{"compound": "an O vacancy with added 2 H near the interface of SiO2 on the polar faces of 4H-SiC", "system": "0.7 Å into the amorphous SiO2 from interface 2, the C face, (000-1), of 4H-SiC against SiO2", "method": "TASK", "remark": "one site in one model; a metastable level in HSE06; the passivant doesn't stay bonded at the defect; its depth differs with its charge; the same calculation in HSE06 missed its lab check", "Et − Ev (+2/+1), 4H-SiC [eV]": 1.51}